First-principles data

Calculations on Cl2 adsorbed on bare TiN(111), ending in Ti (coverage 1.08 per nm², reacted: split into 2 × Cl (on Ti), 1 Cl-Cl bond opened) with vdW-DF2 yield a min. d(Cl–Ti), adsorbate Cl to surface Ti of 2.56 Å.